{"formula": "Mg₆ZnO₇", "sg": "I4/mmm, tetragonal", "case": "+0.8% biaxial strain in the (110) plane", "xc": "DFT-r2SCAN", "theoretical band gap [eV]": 3.51}
{"formula": "In₃B₂NP₄", "sg": "R3m, rhombohedral", "xc": "PET-MAD-S 1.6 (machine-learned potential)", "frequency of the lowest Γ-point optical mode (negative values denote imaginary frequencies) [cm-1]": 47.24}
{"formula": "ReSSe", "sg": "F-43m", "xc": "HISS", "volume [Å³/atom]": 18.5}
{"formula": "SrB₂PtO₆", "sg": "R-3, rhombohedral", "case": "at 2 GPa", "xc": "revPBE0", "theoretical smallest direct gap [eV]": 5.037}
{"formula": "In₃GaTe₄I₄", "sg": "P1, triclinic", "xc": "rVV10", "ρ_calc [g cm⁻³]": 5.144, "avg. NN distance rNN [angstrom]": 2.737, "unit-cell parameter a [angstrom]": 8.106, "lattice constant b [angstrom]": 8.420, "lattice constant c [angstrom]": 8.668, "average distance d_avg from In to the 4 nearest atoms [angstrom]": 2.863}
{"formula": "Zr2Br5Cl", "sg": "Amm2", "xc": "rVV10", "volume [Å³/atom]": 30.1}
{"formula": "In3B2As5", "sg": "Imm2", "xc": "BEEF-vdW", "ΔEf [eV/atom]": 0.09}
{"formula": "Sr₂Mn₂OTe₂F₂", "sg": "I4/mmm, tetragonal", "case": "-0.5% uniaxial strain along [110]", "xc": "sX-LDA", "theoretical band gap [eV]": 2.76}